When the (110) face of monoclinic CaNb2O(P4O13)(P2O7) (C2/m) (2 O (out of 3 O) termination above O (out of 3 O) and 2 P, from the bulk band edges) is calculated with HSE06, the E_vac − E_CBM is 6.6 eV.

When the (001) face of scheelite-type LiScF4 (2 F termination above LiSc, from the bulk band edges) is calculated with r²SCAN, the E_vac − E_CBM is 3.0 eV.

We ran HSE06 on the (0001) face of hexagonal perovskite Ba5Ta4O15 (Ba termination above 3 O, from the bulk band edges) and found that its E_vac − E_CBM is 1.3 eV.

We ran r²SCAN on the (001) surface of AgZn2GaS4 (I-42m) (ending in half a plane of Zn over 2 S, from the bulk band edges) and found that its E_vac − E_CBM is 3.7 eV.